Calculated properties

B₄TeSe₃S₄ (P1) / HSE06+D3 / mean distance from Te to its nearest neighbour: 2.117 Å
UNa₂O₄ (Pbam) / PBEsol / calculated smallest direct gap: 1.923 eV
AlSc₂Y₃N₆ (Cm), P replacing N (P_{N}) (next to 2 Al and 4 Y), doped with 4.17% phosphorus / PBEsol / calculated widest gap near the Fermi level: 0.293 eV / calculated gap between filled and empty levels: 0.293 eV
Au2Cu (I4/mmm) / EAM (force field) / volume: 14.9 Å³/atom